Calculated properties

| Crystal | System | Theory | Remark | 2D elastic stiffness constant C11 of the monolayer [N/m] | 2D elastic stiffness constant C12 of the monolayer [N/m] |
|---|---|---|---|---|---|
| a bilayer of α-In2Se3-type In2S3 (fourfold side up) on α-In2Se3-type In2S3 (fourfold side down) sliding from AbBcA BaCcB to AbBcA CbAaC stacking | at -4% biaxial strain, sites lettered from the bottom, anions in capitals | rev-vdW-DF2 | not checked against measurements | 96.2 | 42.9 |
| bilayer of ZrSSe (S-Zr-Se from the bottom) on ZrSSe (Se-Zr-S from the bottom) sliding from AcB CaB to AcB AbC stacking | sites lettered from the bottom, anions in capitals | DFT (LDA) | not checked against measurements | 74.7 | 15.0 |
| bilayer of HfSSe (S-Hf-Se from the bottom) on HfSSe (Se-Hf-S from the bottom) sliding from AcB CaB to AcB AbC stacking | sites lettered from the bottom, anions in capitals | DFT (LDA) | not checked against measurements | 80.6 | 15.5 |